| Crystal | Space group | Theory | Result |
|---|---|---|---|
| Sc₃N₂S | #71 | DFT (PBEsol) | energy of formation -1.9 eV/atom |
| TlCu2InCl6 | R-3 | hybrid DFT (HSE06) | computed smallest direct gap 2.911 eV |
| Cu₂HgSnS₂Te₂ | #42 | DFT (PBEsol) | elastic Debye temperature 202.7 K |
| In₂Ga₂N₃Sb | #6 | DFT (PBEsol) | density of states within about 0.4 eV of the Fermi level 0.145 states/eV per atom; shear modulus (Hill average) 37.64 GPa; Young's modulus (Hill average) 100.7 GPa; Poisson's ratio (Hill average) 0.338; longitudinal speed of sound in a polycrystal 4.843 km/s; transverse speed of sound in a polycrystal 2.398 km/s |